Calculated properties

formula	space group	system	method	E_vac − E_F [eV]
monoclinic CaCrOTe2	#12	(001) facet, terminated by half a plane of Te over Te and Cr	r2SCAN meta-GGA	4.80
monoclinic titanium tantalum carbide Ti5TaC6	#12	(10-1) facet, terminated by Ti5TaC6 over Ti5TaC6	r2SCAN meta-GGA	4.18
tetragonal copper magnesium tin telluride Cu2MgSnTe4	#111	(001) facet, terminated by half a plane of Cu over 2 Te	r2SCAN+rVV10	4.91
monoclinic strontium chromium ruthenium oxide Sr6Cr2RuO12	#12	(001) facet, terminated by 3 O over 3 Sr	r2SCAN meta-GGA	2.90
tetragonal Nb2RhPt intermetallic	#139	(001) facet, terminated by half a plane of RhPt over 2 Nb	r2SCAN meta-GGA	4.32
BaPtGe	P213	(100) surface, ending in Ge over Ba	r2SCAN meta-GGA	3.03
trigonal NiRh3Ga2 intermetallic	#164	(10-10) facet, terminated by half a plane of NiRh over RhGa	r2SCAN meta-GGA	4.52
tetragonal yttrium silver telluride Y5AgTe4	#87	(001) facet, terminated by Y5AgTe4 over Y5AgTe4	r2SCAN+rVV10	3.20
tetragonal iron aluminum silicide Fe5Al4Si	#123	(105) facet, terminated by Fe5Al4Si over Fe5Al4Si	r2SCAN meta-GGA	4.58
tetragonal scandium vanadium silicide Sc2V3Si4	#92	(110) facet, terminated by Sc4VSi4 over 2 Si	r2SCAN meta-GGA	4.16
monoclinic lanthanum indium oxide La3InO3	#12	(100) facet, terminated by O over O and La	r2SCAN meta-GGA	2.99
orthorhombic calcium nickel germanide Ca4Ni4Ge3	#63	(010) facet, terminated by 2 Ca over half a plane of Ca, Ge and 2 Ni	r2SCAN meta-GGA	2.56
rhombohedral Fe3Co2Al3 intermetallic	#160	(0001) facet, terminated by Fe over Al, Co and Fe	r2SCAN meta-GGA	3.75
SrAlSi	P-6m2	(0001) surface, ending in half a plane of Sr over AlSi	r2SCAN meta-GGA	2.49
tetragonal barium aluminum oxide Ba3AlO5	#140	(110) facet, terminated by half a plane of O over Ba	r2SCAN meta-GGA	3.59
tetragonal niobium copper silicide Nb5Cu4Si4	#87	(100) facet, terminated by Nb over Si	r2SCAN meta-GGA	3.98